Compound; Space group; Case; Theory; Remark; Effective mass of electrons [m_0]
WMo2S4Se2; P3m1; +1.5% uniaxial strain along [1-100]; GGA-PBE; -; 0.61
Cd5S3Se2; R3m; -; r2SCAN meta-GGA; -; 0.13
SnZnS2; P-6m2; on the lattice of PbZnS2; rVV10; doubtful; 0.67
CsLuS2O8; C2/m; -; r2SCAN meta-GGA; -; 0.56